* Cl-passivated Si(110), reaction GeCl2(g) + Cl* → GeCl3* (insertion in a surface bond) at a surface Si atom, cell cross-section 1.25 nm² parallel to the surface: HSE06-D3(BJ)//r²SCAN+rVV10 with a ωB97M-V cluster correction (remark: not checked against measurements; includes the strain of a crowded layer) E_ads of the unreacted molecule (negative = bound) -0.46 eV, reaction energy relative to the separated reactants 0.50 eV
* P–Mn pair (neutral atoms, isolated), vs. E_cm, classical scattering on the repulsive part of V(r), lowest state found: scalar-relativistic PBE0 (remark: not checked against measurements) cross section for momentum transfer at an energy of 100 eV 2.99 Å², cross section for momentum transfer at an energy of 300 eV 1.80 Å², cross section for momentum transfer at an energy of 1000 eV 0.869 Å², cross section for momentum transfer at an energy of 3000 eV 0.395 Å²
* bare Ru(0001) surface, ordered monolayer of the phosphonic acid C12H24F3O3P (R-PO(OH)2 → RPO3H* + ½ H2, R = 12,12,12-trifluorododecyl), surface density 3.97 molecules per nm², 1 in each cell: rev-vdW-DF2 (remark: this kind of calculation missed its lab check; such tilts were far too large) θ_tilt of the chains (vs surface normal) 45 °
* amorphous multicomponent oxide with In, Ga and Zn cations in a mole ratio of 2:2:1, O atom (bonded to 1 In and 2 Ga at 1.84 to 2.27 Å), quenched structure 6, no defects: HSE06 on r²SCAN geometries (remark: such values missed their lab check; a learned potential made the glass) electric quadrupole coupling constant C_Q of the O-17 nucleus 5.49 MHz
* theta-copper dialuminide, Ti_Al: RPBE (remark: not checked against measurements) V_rel -0.4 Å3, slope of the defect formation energy versus biaxial strain in the (001) plane (tensile positive) 8 meV/%, strain coefficient of the formation energy for uniaxial stress along [100], tension positive 2 meV/%
* P21/c monoclinic phase of HfO2 with Sn dopants occupying 6.25% of cation sites, in-plane cell vectors of the polar phase's (001) plane scaled by +2% biaxial strain, own orientation of lowest energy, one special quasi-random Hf30Sn2O64 cell: r²SCAN+rVV10 average Born effective charge of Sn 4.52 e, average Born effective charge of Hf 5.13 e, average Born effective charge of O -2.55 e
* elementary step Al(CH3)2F* → Al(CH3)2* + F* at the Al/Co-terminated (110) surface of CoAl: RPBE//rev-vdW-DF2 activation barrier relative to the adsorbed reactant 0.55 eV, transition-state energy referenced to the vapor-phase reactant 0.08 eV
* gas-phase dissociative ionization e⁻ + TiCl3(NMe2) → TiCl3 + NMe2⁺ + 2 e⁻: ωB97M-V//ωB97X-D3(BJ) (remark: not checked against measurements; a ground state's spin is unsure; the ion is taken intact, though it has a lower isomer) thermodynamic threshold (T = 0 K) 11.71 eV
* methylated amorphous SiO2 (a model of SiOCH), with 2.8 Si-CH3 and 1.4 OH per nm², carrying the product of O-H* + Ru(C6H6)(chd) → O-Ru(C6H6)(chd·H)*, reaction Ru(C6H6)(chd·H)* + H2 → Ru(chd·H)(H2)* + C6H6 (with further changes of bonds), 1.45 nm² periodic slab, gas held at 10 Pa: transition-state theory on HSE06-D3(BJ)//r²SCAN+rVV10 (remark: not checked against measurements; one patch of a glass that a learned potential made; other bonds change too; the slab may have a lower form) Arrhenius activation energy for product desorption into the gas phase at 250 °C 0.44 eV, log10 k_des (k_des in s⁻¹) for the gaseous product at 250 °C 11.6
* amorphous multicomponent oxide with In, Ga and Zn cations in a mole ratio of 5:1:6, In atom (bonded to 5 O; to 6 O without the defect; 3.27 Å from the defect) at an O vacancy holding two H (charge +2; as one H on metal and a hydroxyl; the missing O was bonded to 2 In and 1 Ga; nearest metals Ga at 1.7 Å, In at 2.1 Å, Zn at 3.2 Å, In at 3.3 Å and Zn at 3.4 Å): DFT-r2SCAN (remark: not checked against measurements; a learned potential made the glass; without the cell's charged background, about 0.2 eV higher per unit of positive charge; with the core hole its sign may differ) initial-state In 1s core-level binding energy shift relative to the In average in the defect-free film 0.41 eV, initial-state indium 1s core-electron binding energy minus that of the same atom without the defect -0.12 eV
* the reaction Zn(hfac)* → Zn* + hfac* on Rh(111), hfac: hexafluoroacetylacetonate: RPBE//rev-vdW-DF2 (remark: this method puts whole depositions too far uphill) reaction energy relative to isolated adsorbed species, without coadsorbate interactions 0.03 eV
* F/a-Al2O3 at 7.2 F atoms nm⁻², surface Al atom (bonded to F and 3 O; 1.6 Å below the adsorbate-free surface's top heavy atom) beside intact adsorbed EtSH, adsorbate coverage of 0.90 per nm²: PBEsol ΔSCF on r²SCAN+rVV10 geometries (remark: its lab check passed, but had no case like this; one small patch, and a learned potential made the glass; the surface is metastable, as it has a lower form; a bond of the surface opens) ΔE_B(Al 2p3/2) relative to the substrate line -0.10 eV
* bare amorphous InGaZnO4, surface Ga atom (bonded to 3 O, and to C of the adsorbate; 1.2 Å below the adsorbate-free surface's top heavy atom) beside reacted CF2 (split into CF (on Ga and O) and F (on Ga and Zn)), coverage 0.86 per nm²: r²SCAN on r²SCAN+rVV10 geometries (remark: one small patch, and a learned potential made the glass; other products may be lower) ground-state Bader charge of Ga 1.79 e, net Bader charge of the core-ionized gallium atom, core-hole charge included 2.14 e
* oxygen vacancy in amorphous In–Ga–Zn–O (In:Ga:Zn = 2:1:3), 162-atom supercell, sample 7: DFT-HSE06 (remark: a learned potential made the glass; not checked against measurements; the RPA puts such levels lower in energy) trap depth below E_C of the (+2/0) level, with the energetically preferred site taken for each charge -0.21 eV
* C at the coherent Cu(111)–2 ML h-BN interface, Γ = 1/0.66 atoms/nm², 1:1 interface supercell, twisted by 0°, BN lattice strained 0.7% and 0.7%: RPBE+D4 (remark: the same calculation in r2SCAN missed its lab check; an idealized interface, with no sites tried inside the BN; includes a transfer of charge that parted faces wouldn't have) Δ(2γ_int) per solute atom in the Rice-Wang model, solute on the BN fracture surface (negative = embrittling) 4.04 eV
* monoclinic hafnium oxide, Ru_Hf, charge +2, spin 1, about C1 symmetry, nucleus: O with 1 Ru at 1.98 Å and 2 Hf at 2.11 Å, 1.98 Å from the atom with the most spin: DFT-HSE06 p-projected spin magnetization within the atom's PAW sphere 0.028 electrons
* the gas-phase reaction SiMe3(NHMe) → SiMe3 + NHMe: a collision-limit estimate on PBE0-D3(BJ) (remark: not checked against measurements) upper bound on log10(k∞/s⁻¹) at 200 °C -25.5, upper bound on log10(k∞/s⁻¹) at 300 °C -17.8, upper bound on log10(k∞/s⁻¹) at 400 °C -12.4
* Gd,Nb-codoped polar orthorhombic HfO2 (Pca2₁) with 12.5% Gd and 12.5% Nb on the cation sites, stress-free, one Hf24Gd4Nb4O64 SQS, homogeneous ferroelectric reversal, oxygen shifting across the cation planes via the Pbcm phase: DFT-PBEsol (remark: the same calculation in r2SCAN+rVV10 missed its lab check; real films switch at far lower fields) forward intrinsic coercive field (maximum-slope estimate from the switching path) 16.3 MV/cm, homogeneous-switching coercive field from the path's steepest slope, backward 16.9 MV/cm
* wurtzite gallium nitride, Co_Ga, isotropic average, -1 charge state, 3 unpaired spins, electron-phonon scattering not included: r²SCAN + T-matrix and Boltzmann transport (remark: this method missed its lab check on dopants that give free carriers; the defect's scattering is probably a little low; leaves out scattering by the defect's spin or reorientation) defect concentration n_d that lowers κ_L by 10% at room temperature 3.7e+19 per cm³, defect concentration n_d that lowers κ_L by 50% at room temperature 5.5e+20 per cm³
* fluorinated rutile SnO2(110), with 4.7 terminal F and 4.7 bridging F per nm², etch step *SnF + HF(g) → *SnF-F + H (on 1 O) (HF splitting its H-F bond), computational cell spanning 1.29 nm² in the surface plane: rev-vdW-DF2//r²SCAN+rVV10 (remark: not checked against measurements; sensitive to the slab's thickness) energy barrier from the adsorbed reactants to the transition state 1.55 eV, TS energy relative to isolated reactants 1.20 eV, energy barrier for the reverse reaction 0.05 eV
* clean Mo(110) surface, reaction C2H5S* + H2 → C2H6S + H* at a full inhibitor layer of diethyl sulfide (bound by Et2S → C2H5S* + C2H5*; 2.6 per nm²), cell footprint 1.54 nm²: RPBE//r²SCAN+rVV10 (remark: r2SCAN+rVV10 missed its lab check on layers' densities and losses; the reference surface relaxed to a lower form; the saddle may be that of another motion) E_a from the adsorbed state 0.80 eV, E_TS relative to the separated reactants 0.76 eV, highest barrier measured from an on-path minimum 1.70 eV
* gaseous Al(CH3CH(CH2)CH3)2(Me-amd), Me-amd: N,N'-dimethylacetamidinate: PBE0-D3(BJ) dipole moment (magnitude) 3.49 D, ε_HOMO -6.30 eV, calculated ΔE_HOMO-LUMO 5.90 eV, zero-point vibrational energy (ZPVE) 983.0 kJ/mol, S°(298 K) 630 J/(mol K)
* reaction in which peracetic acid oxidizes the Si–Ge bond of the SiGe model cluster SiH(GeH3)2–GeH3 in water, 3 additional explicit water molecules, 1 M etchant, stepwise oxidation: LC-ωPBE-D3(BJ)/SMD//B3LYP-D4 (remark: this method missed its lab check; ωB97M-V's barriers for Ge and SiGe are far above those from measured etch rates) Gibbs free energy barrier at 25 °C (largest rise from the reactants or any preceding minimum) 141.7 kJ/mol, log10 of the Eyring rate constant per bond (s⁻¹) at 25 °C and 1 M etchant -12.0
* Ni3Bi2Se2 (C2/m), r2SCAN-relaxed structure, c < b < a: r²SCAN + Boltzmann transport with a constant mean free path (remark: this method missed its lab check; the bands' parts of the mean Hall coefficient nearly cancel, so unequal scattering could change even its sign) directionally averaged low-field Hall coefficient R_0 at T = 295 K 1.57 ×10⁻¹⁰ m³/C